Task: estimate the HSE06 hybrid DFT result for interstitial Zn in diamond-cubic Ge [Fd-3m] (neutral) (remark: from a small supercell, whose images affect the defect strongly).
Answer: isotropic on-site force constant of Zn 5.1 eV/Å²